BEEF-vdW predicts that orthorhombic Li2CdSiS2Se2 (space group Fmm2, No. 42) has a volume per atom of 23 Å³ per atom.

r²SCAN predicts that Cd2SnSe3S (space group Cc) has a volume per atom of 29 Å³ per atom.

r²SCAN predicts that orthorhombic PbGa2Te4 (space group Cccm, No. 66) has a volume per atom of 33 Å³ per atom.

PBEsol gives tetragonal CaPd2SiP (space group I4mm, No. 107) (-0.5% uniaxial strain parallel to [100]) a volume per atom of 17 Å³ per atom.

PBEsol predicts that ScTiCu (space group P-62m) has a volume per atom of 17 Å³ per atom.

r²SCAN predicts that orthorhombic Ca4Pd4AlCd (space group Pmmm, No. 47) has a volume per atom of 22 Å³ per atom.

LDA gives BaSrO4 (space group C2/m) (at 12 GPa) a volume per atom of 13 Å³ per atom.

r²SCAN gives tetragonal Bi2S2Te (space group I4/mmm, No. 139) a volume per atom of 28 Å³ per atom.

HSE06 gives tetragonal Cs2HfBr5I (space group I4mm, No. 107) (+1% (110) biaxial strain) a volume per atom of 40 Å³ per atom.

PET-OMat-S (machine-learned potential) predicts that orthorhombic Cr4Cu2CN (space group Pmm2, No. 25) has a volume per atom of 11 Å³ per atom.

PBEsol gives cubic ZrCo5 (space group F-43m, No. 216) a volume per atom of 12 Å³ per atom.

r²SCAN predicts that Sn3Si2 (space group R3m) (+1.6% uniaxial strain along [11-20]) has a volume per atom of 29 Å³ per atom.